Calculated properties

Compound & Space group & Method & Result \\
\hline
BC$_2$P & I-42d & an optimally tuned hybrid (PBE-based) & computed band gap indirectness (E$_{dir}$ − E$_g$) from the optimally tuned hybrid 0.00 eV; tuned percentage of short-range HF exchange 24.0 %; second central moment of the Wannier function used in the tuning procedure 1.80 Å² \\
SbBO$_4$ & I4$_1$/amd & HSE06 & volume per atom 8.9 Å3/atom \\